Computed values

pristine rutile TiO2(110), surface Ti atom (bonded to 5 O, and to C of the adsorbate; 0.9 Å below the adsorbate-free surface's top heavy atom) beside the adsorbed product of the step ZnEt2 → ZnEt* + Et*, coverage = 0.87/nm2; r2SCAN+rVV10 (remark: the product may have lower forms); d_min(Ti–O) 1.92 Å; longest Ti–O bond length 2.37 Å; distance from surface Ti to the bonded C atom of the adsorbate 2.07 Å